- Mg2VO3 [P-3m1], (10-12) face: r2SCAN+U adsorption energy of H on an anion 1.71 eV